Q: What does r2SCAN give for Mn2Fe4PdNi5 (Pmm2) (remark: doubtful: it relaxed to a cell whose proportions differ from the given one's by over 8%)?
A: The ΔH_f is -0.13 eV/atom.

Task: estimate the MACE-MPA-0 (machine-learned potential) result for NbTaPb4O9 (#158).
Answer: Hill shear modulus 17.84 GPa, VRH-averaged elastic modulus E 47.42 GPa, stiffness matrix element C11 134.2 GPa, stiffness matrix element C12 92.74 GPa, stiffness matrix element C13 32.15 GPa and stiffness matrix element C33 25.38 GPa

Task: estimate the r2SCAN result for AgBaN (#15).
Answer: mean atomic volume 22.8 Å^3/atom

Q: What does PBEsol give for NbZrLaO6 (#163)?
A: The mean atomic volume is 14.2 Å^3/atom.

Q: What does PET-OMat-S (machine-learned potential) give for NiSiP2 (Ima2)?
A: The Hill shear modulus is 27.15 GPa, the VRH-averaged elastic modulus E is 75.00 GPa, the highest zone-center phonon frequency of the computed cell is 489.1 1/cm, the E − E(P-4m2 ordering) is 16.97 meV per atom, the Poisson's ratio (Voigt–Reuss–Hill average) is 0.381 and the v_L (polycrystal) is 6.253 km/s.

Q: What does HSE12s give for gray tin (tin)?
A: The computed E_g is 0.00 eV.
Measurements on Sn (Fd-3m) find a band gap of 0.0 eV (α, 0 K).

Q: What does HLE17 give for Ca2SrBaSe8 (#89)?
A: The harmonic average of the effective mass of holes over crystal directions is 0.536 m_e.

Q: What does PET-MAD-S 1.6 (machine-learned potential) give for Mg4SSe2Te (I-42m)?
A: The ΔH_f is -1.41 eV/atom.

Task: estimate the r2SCAN result for RuPrNaH6 (#129).
Answer: power reflection coefficient at 589 nm 17.09 %, refractive index at a wavelength of 589 nm 2.403, imaginary part of the refractive index at 589 nm 0.108, refractive index at a wavelength of 193 nm 1.864 and imaginary part of the refractive index at 193 nm 1.335

Q: What does HSE06+D3 give for Bi3SbSeTe5 (#6) (ε_biax = -0.5% in the (001) plane)?
A: The computed E_g is 0.62 eV.

Task: estimate the LAK result for NaSbO3 (sodium antimonate) (#63) (+2% [010] uniaxial strain).
Answer: conduction-band effective mass 0.42 m_e

Q: What does PBEsol give for Ni4Cu3 (I4/mmm) (+0.75% biaxial strain in the (001) plane)?
A: The magnetization M is 0.24 μB per atom.